Q: What does HSE06-D3(BJ)//r²SCAN+rVV10 with a ωB97M-V cluster correction give for the etch step (*O)2SiF2 + Cl2(g) → (*O)SiClF2 + *OCl (Cl2 breaking the Si-O back bond; once the site has reacted with 1 HF) on SiO₂(101) (α-cristobalite, 4.9 F/nm²) (1.63 nm² slab model) (remark: r2SCAN+rVV10 missed its lab check on barriers; a higher saddle may lie on the way; a lower path may exist)?
A: The E_act (adsorbed reactants → TS) is 3.36 eV, the barrier height relative to the separated reactants is 3.10 eV, the back-reaction barrier is 1.98 eV and the overall energy barrier (largest rise from any state to a later one) is 3.36 eV.